First-principles data

According to DFT (r2SCAN), substitutional Si on the In site in copper indium telluride (CuInTe<sub>2</sub>) in No. 122 (site fraction 1/8) has a cell parameter a of 6.227 Å, a c-axis length of 12.40 Å, an average distance from the dopant site to its 4 nearest neighbors of 2.721 Å and a ΔV/V (per-atom volumes) of -0.913 %.

According to DFT (LDA), gold (Au) in No. 229 has an electronic density of states near the Fermi level (within about 0.4 eV) of 0.278 states/eV per atom.

At the DFT (r2SCAN) level, the neutral Mg vacancy in MgSc<sub>4</sub>Cu<sub>5</sub> in No. 123 (40-atom cell, chemical potentials of the pure elements) (remark: doubtful) shows an E<sub>form</sub> of 1.96 eV.

According to DFT (r2SCAN), substitutional Tl on the In site in Ti<sub>5</sub>In<sub>2</sub>N<sub>3</sub> in No. 166 (site fraction 1/8) has a cell parameter a of 3.065 Å, a c-axis length of 49.26 Å, an average distance from the dopant site to its 12 nearest neighbors of 3.025 Å and a ΔV/V (per-atom volumes) of 0.239 %.